DFT results

TaF4 surface species on an Al3Ta(110) slab with aluminum termination | detailed balance with unit sticking on optB88-vdW//rev-vdW-DF2 (remark: the same calculation in rev-vdW-DF2 missed its lab check on binding energies) | log10 of the rate constant for desorption in s⁻¹ at 200 °C: -14.8 | log10 of the rate constant for desorption in s⁻¹ at 300 °C: -9.1 | log10 of the rate constant for desorption in s⁻¹ at 400 °C: -5.1
rutile TiO2 with 1 In for Ti and 1 V for Ti in 8 formula units, lowest arrangement found, stress-free, space group P1, the ideal rutile cell's axes a ≤ b, single domain at 0 K and fixed strain | LDA (remark: the same calculation in r2SCAN+rVV10 missed its lab check; the cell is polar, so this may be a frozen ferroelectric's response; undoped rutile TiO2 comes out much too soft) | avg. static dielectric constant κ: 61.4 | static dielectric constant along a: 58.2 | static ε_r along b: 57.8 | static dielectric constant along c: 68.3
a-In–Ga–Zn–O with cation ratio In:Ga:Zn = 1:2:1, Ga atom (bonded to 4 O; 3.02 Å from the defect) at an O vacancy (charge +2; the missing O was bonded to 2 Ga and 1 Zn; nearest metals Zn at 2.2 Å, Ga at 2.3 Å, Ga at 2.3 Å, Ga at 3.0 Å and Ga at 3.2 Å) | LAK on r²SCAN geometries (remark: such values missed their lab check; a learned potential made the glass) | NQCC C_Q for Ga-71: 8.1 MHz
cubic Ta (tantalum) in Im-3m, [111] compression with full transverse and shear relaxation | r2SCAN | lateral strain ε_lat parallel to [1-10] at 0.8% axial shortening: 0.3 % | lateral strain ε_lat parallel to [1-10] at 2% axial shortening: 0.7 % | lateral strain ε_lat parallel to [1-10] at 4% axial shortening: 1.5 % | lateral strain ε_lat parallel to [1-10] at 6% axial shortening: 2.5 % | lateral strain ε_lat parallel to [1-10] at 8% axial shortening: 3.3 %
tetragonal CuAl2 (copper dialuminide) in I4/mcm, Ni-on-Al substitution | PBEsol (remark: not checked against measurements) | ΔE_f relative to the most stable Ni site (Cu-rich limit set by E_f = 0 for a native defect): 0.66 eV | ΔE_f relative to the most stable Ni site (Al-rich limit set by E_f = 0 for a native defect): 2.00 eV | ΔE_f relative to the most stable Ni site (midpoint chemical potentials): 1.33 eV
CH3OH/Ru(10-11) | rev-vdW-DF2 (remark: this method missed its lab check) | adsorption energy ΔE_ads (exothermic negative): -0.82 eV | formation energy w.r.t. CH4(g) + H2O(g) + H2(g): 0.35 eV
gas-phase reaction MoCpH(CO)3 → MoH(CO)3 + Cp | ωB97M-V//PBE0-D3(BJ) (remark: not checked against measurements) | bond-breaking enthalpy at 298 K: 495.6 kJ/mol | reaction Gibbs energy, Δ_rG, at T = 298 K and p = 1 bar: 432 kJ/mol | reaction Gibbs energy, Δ_rG, at T = 500 K and p = 1 bar: 388 kJ/mol | reaction Gibbs energy, Δ_rG, at T = 700 K and p = 1 bar: 344 kJ/mol
an adatom of O on free-standing monolayer WSe2 (2H) under 4% biaxial tension | HSE06 (remark: the same atoms are lower as another defect; not checked against measurements) | E_f(q = 0), O2 gas reference: 0.56 eV